* orthorhombic Ga3AsS3 (space group P222_1, No. 17), carriers: holes: HSE06 with spin-orbit coupling where it matters, averaged at 300 K, over all directions direction-averaged hole mass from HSE06 0.85 m0
* CaDy2Se4 (space group P2/m): HSE06 with spin-orbit coupling where it matters, averaged at 300 K, over all directions (remark: without spin-orbit coupling) direction-averaged hole mass from HSE06 0.85 m0
* tetragonal BeCdTe2 (space group P4_12_12, No. 92): HSE06 with spin-orbit coupling where it matters, averaged at 300 K, over all directions direction-averaged hole mass from HSE06 0.60 m0
* monoclinic Zn2CdMg2S5 (space group P2_1, No. 4): HSE06 with spin-orbit coupling where it matters, averaged at 300 K, over all directions direction-averaged hole mass from HSE06 1.59 m0
* monoclinic Cu2GeS3 (space group Cc, No. 9), carriers: holes: HSE06 with spin-orbit coupling where it matters, averaged at 300 K, over all directions direction-averaged hole mass from HSE06 0.61 m0
* rhombohedral ErRbS2 (space group R-3m, No. 166), carriers: holes: HSE06 with spin-orbit coupling where it matters, averaged at 300 K, over all directions (remark: without spin-orbit coupling) direction-averaged hole mass from HSE06 0.85 m0
* B1 MgSe: HSE06 with spin-orbit coupling where it matters, averaged at 300 K, over all directions direction-averaged hole mass from HSE06 0.89 m0
* Ag2Al6AsP3S4 (space group P2/m): HSE06 with spin-orbit coupling where it matters, averaged at 300 K, over all directions direction-averaged hole mass from HSE06 0.57 m0
* tetragonal Be3MgTe4 (space group I-42m, No. 121): HSE06 with spin-orbit coupling where it matters, averaged at 300 K, over all directions direction-averaged hole mass from HSE06 0.54 m0
* trigonal Be3ZnSe4 (space group P3m1, No. 156): HSE06 with spin-orbit coupling where it matters, averaged at 300 K, over all directions direction-averaged hole mass from HSE06 0.58 m0
* trigonal Mg3AsP (space group P3m1, No. 156): HSE06 with spin-orbit coupling where it matters, averaged at 300 K, over all directions direction-averaged hole mass from HSE06 0.35 m0
* tetragonal ZrCu4Te4 (space group I-42m, No. 121): HSE06 with spin-orbit coupling where it matters, averaged at 300 K direction-averaged hole mass from HSE06 1.07 m0
* orthorhombic ordered In2Se0.5S2.5 (space group Pmmn, No. 59): HSE06 with spin-orbit coupling where it matters, averaged at 300 K, over all directions direction-averaged hole mass from HSE06 0.89 m0
* orthorhombic BeZnMg2Te4 (space group Pmn2_1, No. 31), carriers: holes: HSE06 with spin-orbit coupling where it matters, averaged at 300 K, over all directions direction-averaged hole mass from HSE06 0.63 m0
* monoclinic Ir2BaS4 (space group P2_1/m, No. 11), carriers: holes: HSE06 with spin-orbit coupling where it matters, averaged at 300 K, over all directions direction-averaged hole mass from HSE06 1.17 m0
* Ag2ZnBe3Al2Te8 (space group P-4): HSE06 with spin-orbit coupling where it matters, averaged at 300 K, over all directions direction-averaged hole mass from HSE06 0.52 m0
* cubic ordered Mg0.25Zn0.75Se (space group P-43m, No. 215), carriers: holes: HSE06 with spin-orbit coupling where it matters, averaged at 300 K, over all directions direction-averaged hole mass from HSE06 0.77 m0
* Cu3Ga3Si5P8S4 (space group P1): HSE06 with spin-orbit coupling where it matters, averaged at 300 K, over all directions direction-averaged hole mass from HSE06 0.91 m0
* orthorhombic AuAgRaGeS4 (space group P2_12_12, No. 18): HSE06 with spin-orbit coupling where it matters, averaged at 300 K, over all directions direction-averaged hole mass from HSE06 0.95 m0
* orthorhombic PbBaS2 (space group Amm2, No. 38), carriers: holes: HSE06 with spin-orbit coupling where it matters, averaged at 300 K, over all directions direction-averaged hole mass from HSE06 0.58 m0
* cubic WBe3N4 (space group P-43m, No. 215): HSE06 with spin-orbit coupling where it matters, averaged at 300 K, over all directions direction-averaged hole mass from HSE06 0.91 m0
* CaAl2Si2-type BaMg2As2 (space group P-3m1): HSE06 with spin-orbit coupling where it matters, averaged at 300 K, over all directions direction-averaged hole mass from HSE06 0.56 m0
* cubic RaH2 (space group Fm-3m, No. 225): HSE06 with spin-orbit coupling where it matters, averaged at 300 K, over all directions direction-averaged hole mass from HSE06 0.56 m0
* tetragonal Al2ZnP4H4 (space group I-4, No. 82), carriers: holes: HSE06 with spin-orbit coupling where it matters, averaged at 300 K, over all directions direction-averaged hole mass from HSE06 0.78 m0